* CuInBr4 in I-4: PET-OMAD-S (machine-learned potential) ΔEf -0.73 eV atom⁻¹
* PtAuAg2 in R-3m, 1 + 1 superlattice: vdW-DF3-opt1 ΔEf -0.05 eV atom⁻¹
* orthorhombic NiIrGe₂ in Pmc2₁, 1:1 superlattice: HSE06 hybrid DFT (remark: doubtful: it includes the strain energy of another functional's geometry) ΔEf -0.42 eV atom⁻¹
* rhombohedral Sc₄Os₃Ru₃Co₂ in R3̄m, 1:1 superlattice: BEEF-vdW (remark: doubtful: it includes the strain energy of another functional's geometry) ΔEf -0.35 eV atom⁻¹